Within dielectric-dependent r2SCAN hybrid on r2SCAN geometries, Fe substituting for Si at the interstitial-type Frank partial in Si (silicon) in Fd$\bar{3}$m (Burgers vector 1/3⟨111⟩, line along ⟨110⟩, fault plane (111), core structure: 5/7 ring, with every atom fourfold, one defect per 15.4 Å of line) (remark: the same calculation in r2SCAN missed its lab check) is found to have an E$_{b}$ to the dislocation (E$_{b}$ > 0 attractive), E$_{F}$ at midgap, q$_{core}$ = 0, q$_{bulk}$ = -1 of 1.55 eV. F on C's site at the C core of the basal 90° Shockley partial in SiC in P63mc (4H polytype, Burgers vector 1/3⟨1-100⟩, line along ⟨11-20⟩, glide plane (0001), core structure: glide set, with the double-period reconstruction, one defect per 12.3 Å of line) was studied in HSE06 on r2SCAN geometries (remark: the same calculation in r2SCAN missed its lab check in Si), where its segregation energy to the dislocation with E$_{F}$ at VBM + 0.49 eV, sign chosen so that positive means attraction equals 2.36 eV and its segregation energy to the dislocation with E$_{F}$ at VBM + 2.91 eV, sign chosen so that positive means attraction equals 4.16 eV. Within r2SCAN on PBEsol geometries, Cu on Mo's site at the 1/2⟨111⟩ screw dislocation in Mo in Im-3m (Burgers vector 1/2⟨111⟩, line along ⟨111⟩, one defect per 8.1 Å of line) (remark: this method missed its lab check in other metals) is found to have a segregation energy to the dislocation, sign chosen so that positive means attraction of 0.81 eV. Within r²SCAN, interstitial magnesium at an undissociated basal-plane screw dislocation in GaN (gallium(III) nitride) in P6$_{3}$mc (Burgers vector 1/3⟨11-20⟩, line along ⟨11-20⟩, core structure: shuffle set, in the middle of a six-membered ring, one defect per 12.7 Å of line) (remark: this method missed its lab check in Si) is found to have a segregation energy to the dislocation with E$_{F}$ at VBM + 0.16 eV, sign chosen so that positive means attraction of 1.37 eV and a segregation energy to the dislocation with E$_{F}$ at VBM + 2.15 eV, sign chosen so that positive means attraction of 3.72 eV. Within r²SCAN, Ga-site Mn at the 30° As-core Shockley partial in GaAs (gallium(III) arsenide) in F$\bar{4}$3m (Burgers vector 1/6⟨112⟩, line along ⟨110⟩, glide plane (111), core structure: glide set, with its core atoms paired along the line, one defect per 16.0 Å of line) (remark: this method missed its lab check in Si; includes the potential of a charged line, which depends on the cell) is found to have a segregation energy to the dislocation with E$_{F}$ at VBM + 0.1 eV, sign chosen so that positive means attraction of 0.65 eV and a segregation energy to the dislocation with E$_{F}$ at VBM + 0.65 eV, sign chosen so that positive means attraction of 0.52 eV. Substitutional Ag (Rh site) at the 1/2⟨110⟩ dislocation of edge character in Rh (rhodium metal) in Fm$\bar{3}$m (Burgers vector b = 1/2⟨110⟩, ξ = ⟨112⟩, glide on (111), linear defect density of 1 per 9.3 Å) was studied in PBEsol (remark: the same calculation in r2SCAN missed its lab check in other metals), where its segregation energy to the dislocation, sign chosen so that positive means attraction equals 0.53 eV. B_Ge at the perfect screw dislocation in Ge (germanium) in Fd$\bar{3}$m (Burgers vector 1/2⟨110⟩, line along ⟨110⟩, core structure: glide set, reconstructed with a double period, one defect per 16.1 Å of line) was studied in HSE06 on r2SCAN geometries (remark: the same calculation in r2SCAN missed its lab check in Si; an electronic state is unsure), where its segregation energy to the dislocation with E$_{F}$ at VBM + 0.17 eV, sign chosen so that positive means attraction equals 0.07 eV and its segregation energy to the dislocation with E$_{F}$ at VBM + 0.42 eV, sign chosen so that positive means attraction equals 0.07 eV. Within r2SCAN on PBEsol geometries, Ag on W's site at the 1/2⟨111⟩ screw dislocation in W in Im-3m (Burgers vector 1/2⟨111⟩, line along ⟨111⟩, one defect per 8.2 Å of line) (remark: this method missed its lab check) is found to have a segregation energy to the dislocation, sign chosen so that positive means attraction of 1.07 eV.